Calculated properties

Q: What does r2SCAN give for a Zn atom (neighbours O at 1.91, 1.97, 1.97 and 2.07 Å; nearest metal Zn at 2.78 Å; 2.85 Å from the defect) at interstitial H (charge 0; as H on metal; nearest metals Zn at 1.7 Å, In at 2.0 Å, Zn at 2.8 Å, Zn at 2.9 Å and Zn at 3.0 Å) in amorphous In-Ga-Zn-O (In:Ga:Zn = 2:1:3) (remark: a learned potential made the glass; the structure isn't a minimum in HSE06; this form is never the stable one in HSE06)?
A: The site-projected s spin magnetisation (PAW sphere) is -0.001 electrons, the p-electron spin moment of the atom within its PAW sphere is -0.001 electrons and the on-site d spin population (PAW sphere) is 0.001 electrons.